First-principles data

Within ωB97X-D3(BJ), the transition state of the gas-phase ligand exchange Si(CH3)3(N(CH3)2) + GeH4 → SiH(CH3)3 + GeH3N(CH3)2 (via the spin-singlet route) is found to have a d(Ge–N) of the forming bond of 1.96 Å and a BO_Mayer(Ge–N) of the forming bond of 0.69.